Calculations on the reaction O-Mg(C5H5)* + H2O → O-Mg(OH)* + CpH (co-reactant's ligand exchange; following O-H* + MgCp2 → O-Mg(C5H5)* + CpH; the grafted Mg is bonded to one O and one OH of the surface) on α-cristobalite SiO$_2$(101) terminated by 4.9 non-geminal single silanol groups per nm² (1.63 nm² simulation cell) with r2SCAN+rVV10 yield a d(H–C) at the TS (bond formed) of 1.34 Å, a d(Mg–O) at the TS (bond formed) of 1.97 Å, a R(O-H) in the transition-state geometry, bond broken of 1.33 Å, a length of the shortest of 5 scissile Mg–C bonds in the TS geometry of 2.43 Å, a length of the longest of 5 scissile Mg–C bonds in the TS geometry of 3.00 Å and a lower bound on the imaginary mode frequency at the first-order saddle point of 838 cm^-1.
Calculations on the reaction N-H* + HfCpCl3 → N-HfCl3* + CpH (HfCpCl3 = trichloro(cyclopentadienyl)hafnium) on amorphous Si3N4 with 4.3 NH2 and 4.3 NH per nm² (1.16 nm² cell) with r2SCAN+rVV10 (remark: one patch of a glass that a learned potential made; the slab has a lower form) yield a d$_{TS}$(H–C) of the bond formed in the reaction of 1.39 Å, a d$_{TS}$(Hf–N) of the bond formed in the reaction of 2.19 Å, a N–H separation at the saddle point for the bond that breaks of 1.40 Å and a minimum possible magnitude of the transition state's imaginary frequency of 1228 cm^-1.